DFT results

Q: What does r²SCAN give for CaInAlF6 in P312, No. 149?
A: The Pugh ratio (K/G) is 4.02, the longitudinal speed of sound is 3.81 km/s, the transverse sound velocity is 1.65 km/s, the Debye velocity is 1.86 km/s, the T_Debye is 216 K and the minimum lattice thermal conductivity is 0.60 W/m-K.

Q: What does r²SCAN give for Zr3PdAu2Al3 in P-62m, No. 189 (remark: metallic, and in good metals electrons carry most of the heat)?
A: The Pugh ratio (K/G) is 2.02, the longitudinal speed of sound is 5.30 km/s, the transverse sound velocity is 2.89 km/s, the Debye velocity is 3.23 km/s, the T_Debye is 365 K and the minimum lattice thermal conductivity is 0.89 W/m-K.